First-principles data

amorphous InGaZnO4 of low density (5.24 g/cm³), O atom (neighbours Zn at 1.97 Å (which has 4 O), In at 2.07 Å (5 O), In at 2.21 Å (6 O); 2.57 Å from the defect) at interstitial H (charge 0; as H on metal; nearest metals Zn at 1.7 Å, Zn at 1.8 Å, In at 3.0 Å, Zn at 3.1 Å and Ga at 3.5 Å) / HSE06 on r²SCAN geometries (remark: a learned potential made the glass; the structure isn't a minimum in HSE06; this form is never the stable one in HSE06) / isotropic ¹⁷O hyperfine coupling -20.7 MHz / principal ¹⁷O hyperfine value (smallest in size) -8.9 MHz / principal ¹⁷O hyperfine value (middle in size) -9.3 MHz / principal ¹⁷O hyperfine value (largest in size) -43.8 MHz